Computed values

An O atom (bonded to 1 In and 3 Zn; 2.85 Å from the defect) at interstitial H (charge -1; as a hydroxyl; nearest metals Zn at 2.4 Å, Zn at 2.5 Å, Ga at 2.5 Å, Zn at 2.9 Å and Zn at 3.1 Å) in a-InGaZnO4 cooled at a rate of 270 × 10¹² K/s was studied in r²SCAN (remark: such values missed their lab check; a learned potential made the glass; metals trap two of the electrons, and in HSE06 such forms are almost never as stable as charge +1), where its quadrupole coupling C_Q of ¹⁷O equals -0.99 MHz and its field-gradient asymmetry η equals 0.87.